Calculated properties

According to DFT (r2SCAN), a cadmium vacancy defect in cadmium telluride (CdTe) (overall spin moment 0 μB when the defect charge is 0, 1 μB when it is -1) (remark: the spin is unsure; one charge is never the lowest (negative U); one vibration describes it poorly; such values missed their lab check) has an effective phonon energy (charge 0, along the 0/-1 configuration coordinate) of 13 meV, a Huang Rhys factor (charge -1, from the geometry of charge 0) of 100 and an effective phonon energy (charge -1, along the 0/-1 configuration coordinate) of 15 meV.
According to hybrid DFT (HSE06), hafnium substituting for silicon complexed with carbon substituting for silicon in beta-silicon nitride [P63/m, #176] (total magnetization (μB): 1 for q = +1, 0 for q = 0, metastable minimum for q = +1) (remark: such values missed their lab check) has an effective phonon energy (charge +1, along the +1/0 configuration coordinate) of 31 meV, a relaxation energy (charge 0, from the geometry of charge +1) of 0.91 eV, a Huang Rhys factor (charge 0, from the geometry of charge +1) of 22, an effective phonon energy (charge 0, along the +1/0 configuration coordinate) of 35 meV and an emission width at 0 K (electron capture at charge +1) of 0.54 eV.
According to hybrid DFT (HSE06), a titanium vacancy defect in tetragonal strontium titanate [I4/mcm, #140] (total magnetization (μB): 1 for q = -1, 0 for q = -2, metastable minimum for q = -1) (remark: one charge is never the lowest (negative U); depends on the cell's size; may include a distortion of the host itself; such values missed their lab check) has an effective phonon energy (charge -1, along the -1/-2 configuration coordinate) of 30 meV, a relaxation energy (charge -2, from the geometry of charge -1) of 1.74 eV, a Huang Rhys factor (charge -2, from the geometry of charge -1) of 45, an effective phonon energy (charge -2, along the -1/-2 configuration coordinate) of 34 meV and an emission width at 0 K (electron capture at charge -1) of 0.65 eV.
According to hybrid DFT (HSE06), antisite aluminum on the arsenic sublattice in aluminum arsenide (AlAs) (overall spin moment 2 μB when the defect charge is +2, 3 μB when it is +1) (remark: one charge is never the lowest (negative U); such values missed their lab check) has an effective phonon energy (charge +2, along the +2/+1 configuration coordinate) of 15 meV, a relaxation energy (charge +1, from the geometry of charge +2) of 0.84 eV, a Huang Rhys factor (charge +1, from the geometry of charge +2) of 26, an effective phonon energy (charge +1, along the +2/+1 configuration coordinate) of 32 meV and an emission width at 0 K (electron capture at charge +2) of 0.32 eV.
At the hybrid DFT (HSE06) level, sulfur substituting for nitrogen complexed with lithium substituting for gallium in gallium nitride (GaN) (overall spin moment 2 μB when the defect charge is +1, 1 μB when it is 0) (remark: such values missed their lab check) shows an effective phonon energy (charge +1, along the +1/0 configuration coordinate) of 33 meV, a relaxation energy (charge 0, from the geometry of charge +1) of 0.71 eV, a Huang Rhys factor (charge 0, from the geometry of charge +1) of 16, an effective phonon energy (charge 0, along the +1/0 configuration coordinate) of 39 meV and an emission width at 0 K (electron capture at charge +1) of 0.43 eV.
According to hybrid DFT (HSE06), Sr on Hf's site in HfZrO4 [Pc] (net spin 1 μB at charge -1 and 0 μB at charge -2) (remark: one charge is never the lowest (negative U); such values missed their lab check) has an effective phonon energy (charge -1, along the -1/-2 configuration coordinate) of 31 meV, a relaxation energy (charge -2, from the geometry of charge -1) of 1.66 eV, a Huang Rhys factor (charge -2, from the geometry of charge -1) of 46, an effective phonon energy (charge -2, along the -1/-2 configuration coordinate) of 32 meV and an emission width at 0 K (electron capture at charge -1) of 0.64 eV.
At the DFT (r2SCAN) level, a titanium vacancy defect in anatase titanium dioxide (overall spin moment 1 μB when the defect charge is -3, 0 μB when it is -4) (remark: one charge is never the lowest (negative U); such values missed their lab check) shows an effective phonon energy (charge -3, along the -3/-4 configuration coordinate) of 39 meV, a relaxation energy (charge -4, from the geometry of charge -3) of 1.29 eV, a Huang Rhys factor (charge -4, from the geometry of charge -3) of 24, an effective phonon energy (charge -4, along the -3/-4 configuration coordinate) of 50 meV and an emission width at 0 K (electron capture at charge -3) of 0.65 eV.
At the DFT (r2SCAN) level, a zinc vacancy defect complexed with aluminum substituting for zinc in monoclinic IGZO (InGaZnO4) [P2/m, #10] (cation-ordered cell, M = 1 μB at charge 0, M = 0 μB at charge -1) (remark: one charge is never the lowest (negative U); such values missed their lab check) shows an effective phonon energy (charge 0, along the 0/-1 configuration coordinate) of 22 meV, a relaxation energy (charge -1, from the geometry of charge 0) of 0.42 eV, a Huang Rhys factor (charge -1, from the geometry of charge 0) of 8.5, an effective phonon energy (charge -1, along the 0/-1 configuration coordinate) of 32 meV and an emission width at 0 K (electron capture at charge 0) of 0.38 eV.